Computed values

HISS run on intermetallic Ca5PdAg4 [P4/mmm], (101) face, 7.1 Å thick layer finished: D(E) averaged from about 0.2 eV below to about 0.2 eV above EF = 0.371 states/eV per atom
PBEsol run on hexagonal tantalum diboride, (11-20) face, 4.6 Å thick layer finished: D(E) averaged from about 0.2 eV below to about 0.2 eV above EF = 0.365 states/eV per atom
PBEsol run on intermetallic V2FePt3, (010) thin film, ~11 Å slab cut parallel to the {110} planes of the tetragonal parent structure (remark: not the ground state; doubtful) finished: D(E) averaged from about 0.2 eV below to about 0.2 eV above EF = 1.110 states/eV per atom, degree of spin polarisation around EF = -18.96 %, maximum site-projected spin moment = 2.359 μ_B
HSE06 run on Ag3Cu2 [I4/mmm] finished: D(E) averaged from about 0.2 eV below to about 0.2 eV above EF = 0.230 states/eV per atom
TASK run on yttrium iridium silicide (YIrSi) [Pnma], (010) face, 6.3 Å thick layer finished: D(E) averaged from about 0.2 eV below to about 0.2 eV above EF = 0.491 states/eV per atom
r²SCAN+D3(BJ) run on intermetallic La6ZnBi2 [P-62m], (10-10) face, 22.4 Å thick layer finished: D(E) averaged from about 0.2 eV below to about 0.2 eV above EF = 1.427 states/eV per atom
HISS run on intermetallic Zr2CoNi [P2_1/m], (010) face, 4.0 Å thick layer finished: D(E) averaged from about 0.2 eV below to about 0.2 eV above EF = 0.742 states/eV per atom
HSE06 run on intermetallic SrNi4Sn2, (101) thin film, roughly 8 Å in thickness, outermost Ni sites occupied by Pd finished: D(E) averaged from about 0.2 eV below to about 0.2 eV above EF = 0.389 states/eV per atom
LDA run on Y2CuGa [Fm-3m], (110) surface, 9.9 Å film (remark: doubtful) finished: D(E) averaged from about 0.2 eV below to about 0.2 eV above EF = 0.875 states/eV per atom
r2SCAN run on intermetallic TiPd8 [I4/mmm], (001) face, 3.9 Å thick layer (remark: doubtful) finished: D(E) averaged from about 0.2 eV below to about 0.2 eV above EF = 1.057 states/eV per atom
HSE06 run on intermetallic Ca3ZnAl3Sn2 [P-62m], (10-10) face, 18.8 Å thick layer finished: D(E) averaged from about 0.2 eV below to about 0.2 eV above EF = 0.336 states/eV per atom
r2SCAN run on intermetallic Nb3IrPt2 [P4/mmm], (101) face, 8.2 Å thick layer finished: D(E) averaged from about 0.2 eV below to about 0.2 eV above EF = 0.864 states/eV per atom